DFT results

With DFT-HSE06, we obtain for a neutral Sr vacancy (V_{Sr}) (site 2 of 2) in Sr₃GeSe₄ in Pmn2₁ (simulation box of 32 atoms) an avg. 1NN radial relaxation around the defect (+ outward, − inward) of 0.043 Å and a largest host-atom relaxation distance of 0.922 Å.
Calculations on a neutral Mg vacancy (V_{Mg}) (12-fold site) in Zn₄Mg₈Sr in C2/m (simulation box of 26 atoms) with DFT-r2SCAN yield an avg. 1NN radial relaxation around the defect (+ outward, − inward) of -0.038 Å and a largest host-atom relaxation distance of 0.095 Å.
Calculations on a neutral Cr vacancy in BaZnCr2O8 in R-3 (36-atom cell) with DFT-HSE06 yield an avg. 1NN radial relaxation around the defect (+ outward, − inward) of -0.326 Å and a largest host-atom relaxation distance of 0.491 Å.
Calculations on a neutral As-on-Ta antisite defect (As_{Ta}) in Nb₅TaAsP₅ in P1 (simulation box of 48 atoms) with DFT-r2SCAN yield an avg. 1NN radial relaxation around the defect (+ outward, − inward) of 0.066 Å and a largest host-atom relaxation distance of 0.110 Å.
With DFT-r2SCAN, we obtain for a neutral Al-on-In antisite defect (Al_{In}) (site 4 of 4) in Al₂In₄P₅Sb in P1 (simulation box of 48 atoms) an avg. 1NN radial relaxation around the defect (+ outward, − inward) of -0.143 Å and a largest host-atom relaxation distance of 0.151 Å.
With DFT-r2SCAN, we obtain for a neutral Ag vacancy (12-fold site) in ScAg8Zn4 in C2/m (26-atom cell) an avg. 1NN radial relaxation around the defect (+ outward, − inward) of -0.071 Å and a largest host-atom relaxation distance of 0.311 Å.
With DFT-r2SCAN, we obtain for a neutral Si vacancy (V_{Si}) (site 3 of 6) in Sn₅Ge₅Si₆ in P3m1 (simulation box of 48 atoms) an avg. 1NN radial relaxation around the defect (+ outward, − inward) of -0.468 Å and a largest host-atom relaxation distance of 2.089 Å.
Calculations on a neutral Zn vacancy (V_{Zn}) in Zn₃Pt₂Sc in P6/mmm (simulation box of 36 atoms) with DFT-r2SCAN yield an avg. 1NN radial relaxation around the defect (+ outward, − inward) of -0.118 Å and a largest host-atom relaxation distance of 0.253 Å.